| Crystal | Space group | Case | Method | Remark | Result |
|---|---|---|---|---|---|
| (100)-oriented tetragonal RhFeBaP2 surface | No. 119 | film 7.7 angstroms in thickness | DFT (PBEsol) | - | density of states within about 0.2 eV of the Fermi energy 0.677 states/eV per atom; spin polarization ratio near the Fermi energy -22.46 %; largest atomic spin magnetic moment 1.361 Bohr magnetons |
| (11-20)-oriented trigonal RuMo2TiN4 surface | No. 164 | film 4.3 angstroms in thickness | DFT (r2SCAN) | doubtful: the average over energy may be far from the value at the Fermi level itself, and can even change the other way | density of states within about 0.2 eV of the Fermi energy 0.551 states/eV per atom |